Compound & Space group & Case & Method & Remark & Result \\
\hline
Rh$_3$Sn & Pm-3m, cubic & on the lattice of Ni3Sn & hybrid DFT (HSE06) & - & DOS near E$_F$ (about ±0.2 eV) 0.426 states/eV per atom; mean Fermi speed 6.596 10⁵ m/s \\
Nb$_2$GaC MAX phase & - & -0.75% biaxial strain in the (0001) plane & mBEEF & - & DOS near E$_F$ (about ±0.2 eV) 0.409 states/eV per atom; strain energy 1.415 meV atom⁻¹; average in-plane stress (σ$_{xx}$ + σ$_{yy}$)/2 (tensile > 0) -2.117 GPa \\
RhRu & Pm-3m & on the lattice of RhAl & DFT (r2SCAN) & - & DOS near E$_F$ (about ±0.2 eV) 1.959 states/eV per atom; mean Fermi speed 3.283 10⁵ m/s \\
ScNbAs & P4/nmm, tetragonal & - & DFT (r2SCAN) & - & DOS near E$_F$ (about ±0.2 eV) 0.531 states/eV per atom; unscreened plasma energy averaged over polarisation directions 3.823 eV; ω$_p$ (basal plane) 4.291 eV; intraband plasma frequency ω$_p$ (E ∥ c) 2.648 eV; (ρλ)_avg over directions 17.15 10⁻¹⁶ Ω m²; in-plane ρ$_0$ × λ (⊥ c) 14.13 10⁻¹⁶ Ω m² \\
Mo$_2$Pb$_3$Sb & Fmm2, orthorhombic & - & HISS & - & DOS near E$_F$ (about ±0.2 eV) 0.318 states/eV per atom \\
PdIn & Pm-3m & -1% biaxial strain in the (111) plane & TM & - & DOS near E$_F$ (about ±0.2 eV) 0.320 states/eV per atom; mean Fermi speed 10.68 10⁵ m/s; strain energy 2.535 meV atom⁻¹; average in-plane stress (σ$_{xx}$ + σ$_{yy}$)/2 (tensile > 0) -2.631 GPa \\
Zr2NbMo5 & C2/m & - & r2SCAN+SOC & - & DOS near E$_F$ (about ±0.2 eV) 0.855 states/eV per atom \\
ordered Hf$_{0.5}$Zr$_{1.5}$Pd & P4mm, tetragonal & - & hybrid DFT (HSE06) & - & DOS near E$_F$ (about ±0.2 eV) 0.524 states/eV per atom; polycrystalline shear modulus in the Voigt-Reuss-Hill approximation 52.30 GPa; Young's modulus (Voigt–Reuss–Hill average) 138.5 GPa; C$_{11}$ 223.7 GPa; C$_{12}$ 77.91 GPa; C$_{13}$ 110.0 GPa \\
Sc$_2$ZrGaC & P4/mmm, tetragonal & - & DFT (r2SCAN) & - & DOS near E$_F$ (about ±0.2 eV) 0.376 states/eV per atom; unscreened plasma energy averaged over polarisation directions 3.185 eV; ω$_p$ (basal plane) 2.904 eV; intraband plasma frequency ω$_p$ (E ∥ c) 3.683 eV; (ρλ)_avg over directions 21.07 10⁻¹⁶ Ω m²; in-plane ρ$_0$ × λ (⊥ c) 24.66 10⁻¹⁶ Ω m² \\
PdRuF$_6$ & R-3, rhombohedral & -1% biaxial strain in the (0001) plane & DFT (r2SCAN) & doubtful: two programs disagree under PBEsol & DOS near E$_F$ (about ±0.2 eV) 0.549 states/eV per atom \\
V$_4$GaSiC$_2$ & P-6m2, hexagonal & - & DFT (r2SCAN) & - & DOS near E$_F$ (about ±0.2 eV) 0.487 states/eV per atom \\
Mo$_2$Nb$_3$N$_5$ & P-6m2, hexagonal & - & DFT-LDA & - & DOS near E$_F$ (about ±0.2 eV) 0.414 states/eV per atom \\
FeSi$_2$ & Fm-3m, cubic & - & DFT (PBEsol) & - & DOS near E$_F$ (about ±0.2 eV) 0.873 states/eV per atom; mean Fermi speed 4.090 10⁵ m/s \\
Nb$_2$CuC & P6$_3$/mmc, hexagonal & - & MS-B86bl & - & DOS near E$_F$ (about ±0.2 eV) 0.687 states/eV per atom \\
Sc$_2$ZnAl & P4/mmm, tetragonal & - & HSEsol & - & DOS near E$_F$ (about ±0.2 eV) 0.408 states/eV per atom; mean Fermi speed 4.560 10⁵ m/s; polycrystalline shear modulus in the Voigt-Reuss-Hill approximation 56.98 GPa; Young's modulus (Voigt–Reuss–Hill average) 139.8 GPa; C$_{11}$ 121.2 GPa; C$_{12}$ 63.99 GPa \\
ordered Ba$_{0.5}$Sr$_{0.5}$CuAs & P-3m1, trigonal & - & DFT (PBEsol) & - & DOS near E$_F$ (about ±0.2 eV) 0.160 states/eV per atom; polycrystalline shear modulus in the Voigt-Reuss-Hill approximation 40.46 GPa; Young's modulus (Voigt–Reuss–Hill average) 99.79 GPa; C$_{11}$ 134.0 GPa; C$_{12}$ 34.11 GPa; C$_{13}$ 37.45 GPa \\